AlN4Sc3 in No. 215 / r²SCANh (remark: doubtful: it includes the strain energy of another functional's geometry) / E_mix (ref. AlN and ScN, both F-43m) 80.86 meV/atom